Calculated properties

Within r²SCAN, La4Nb4W5O27 (#165) is found to have a shear modulus of elasticity of 91 GPa and an elastic modulus of 234 GPa.
TiGeAs (#129) was studied in r²SCAN, where its shear modulus of elasticity equals 84 GPa and its elastic modulus equals 205 GPa.